DFT results

## Ge2As2Te5 (space group P3m1), P3m1 order with 14% unlike pairs
DFT-LDA results
remark: doubtful: it includes the strain energy of another functional's geometry
relative energy vs. the P-3m1 ordering with 29% heteroatomic pairs: 11.68 meV per atom

## trigonal Hg2Sb2Te5 (space group P-3m1, no. 164), P-3m1 order with 43% unlike pairs
r²SCAN results
remark: doubtful: it includes the strain energy of another functional's geometry
relative energy vs. the P-3m1 ordering with 29% heteroatomic pairs: 32.85 meV per atom

## trigonal Y2Ge2Te5 (space group P-3m1, no. 164), P-3m1 order with 43% unlike pairs
optB88-vdW results
remark: doubtful: it includes the strain energy of another functional's geometry
relative energy vs. the P-3m1 ordering with 29% heteroatomic pairs: 9.967 meV per atom

## trigonal Pb2Sc2Se5 (space group P3m1, no. 156), P3m1 order with 29% unlike pairs
PET-OMAD-S (machine-learned potential) results
remark: doubtful: it includes the strain energy of another functional's geometry
relative energy vs. the P-3m1 ordering with 29% heteroatomic pairs: 54.95 meV per atom

## trigonal Sc2Ge2Te5 (space group P-3m1, no. 164), P-3m1 order with 0% unlike pairs
r²SCAN results
remark: doubtful: it includes the strain energy of another functional's geometry
relative energy vs. the P-3m1 ordering with 29% heteroatomic pairs: 85.64 meV per atom

## trigonal Ge2Au2Te5 (space group P-3m1, no. 164), P-3m1 order with 0% unlike pairs
rVV10 results
remark: doubtful
relative energy vs. the P-3m1 ordering with 29% heteroatomic pairs: -1.193 meV per atom